Ba₆AlGaO₁₀ (I4̄2m, #121) was studied in r2SCAN, where its ΔHf equals -2.7 eV/atom.
Hf2GaC (P63/mmc) was studied in r²SCAN-L, where its ΔHf equals -0.8 eV/atom.
LaZn4Si3 (P4/mmm) was studied in r2SCAN, where its ΔHf equals -0.3 eV/atom.
BeZnGe₂As₄ (I4̄, #82) was studied in LDA (remark: doubtful: it includes the strain energy of another functional's geometry), where its ΔHf equals -0.1 eV/atom.
Zr₄SiGe₃Te₂Se₂ (Fmm2, #42) was studied in MACE-MPA-0 (machine-learned potential) (remark: doubtful: it relaxed to a cell whose proportions differ from the given one's by over 8%), where its ΔHf equals -0.9 eV/atom.
Within SCAN+rVV10, WRu3AlGa (I4/mmm) (remark: doubtful: it includes the strain energy of another functional's geometry) is found to have a ΔHf of -0.5 eV/atom.
ZnMg₃SeS₃ (Pmm2, #25) was studied in r2SCAN, where its ΔHf equals -1.4 eV/atom.
Ti2Ru3Sn (P-3m1) was studied in RPA@r²SCAN, where its ΔHf equals -0.7 eV/atom.